First-principles data

With PBEsol, we obtain for Ga5 Ru1 U1 in P4/mmm, no. 123 (remark: not the ground state) a net magnetization of 0.21 μ_B/atom.